Within RPBE//rev-vdW-DF2, cyclo-C(CH₂CH₂)CHCHCHCH_ads at the Al/Ru-terminated RuAl(110) surface (remark: the same calculation in rev-vdW-DF2 missed its lab check) is found to have a formation energy relative to CH₄(g) and H₂(g) of 8.20 eV.
Within r2SCAN+rVV10//rev-vdW-DF2, OCFO(ads) → CFO(ads) + O(ads) on the Cu(111) surface (remark: the same calculation in rev-vdW-DF2 missed its lab check) is found to have an activation barrier relative to the adsorbed reactant of 1.92 eV.
the first intermediate in the aqueous cleavage of the Si-Sb bond of Si(OH)3-SbH2 (a cluster model of antimony-doped silicon) by HF2⁻ (3 further explicit waters, etchant at 1 mol/L, associative path; at this point: adduct) was studied in ωB97M-V/SMD//B3LYP-D4, where its Wiberg bond index of the Si–Sb bond to the leaving group equals 0.86, its charge of the central Si in Knizia's intrinsic atomic orbital scheme equals 1.55 e, its IAO-derived partial atomic charge on the Sb being displaced equals 0.05 e and its Si–F Wiberg index for the newly created bond equals 0.42.
Within RPBE on r2SCAN geometries, a substitutional Bi atom in Re (rhenium) [P6₃/mmc] (remark: not checked against measurements) is found to have a solution energy of Bi relative to bulk Bi of 3.23 eV.